First-principles data

According to HSE, tetragonal BaMoS₄ in I4₁/a, No. 88 ((001) in-plane biaxial strain of +2.4%) has a strain normal to the (001) plane of -2.507 %.
According to DFT-LDA, tetragonal LaTa₂Ge₂ in I4/mmm, No. 139 has a density of states within about 0.2 eV of the Fermi level of 0.343 states/eV per atom.